Computed values

| Compound | Symmetry | System | Method | Defect formation enthalpy ΔH_f [eV] |
|---|---|---|---|---|
| LaZrN₂ | R3̄m | neutral C interstitial, 28-atom supercell, referenced to the pure elements | GGA-PBEsol | 3.39 |